Calculated properties

[HSE] wurtzite AlN (P63mc), Si on Al's site next to a vacancy of N (remark: Si_Al–v_N(-4) may not be converged): net spin moment at charge -4 = 0 μB
[HSE] Si2N2O (Cmc21), P on Si's site next to interstitial H: net spin moment at charge 0 = 0 μB, net spin moment at charge -2 = 0 μB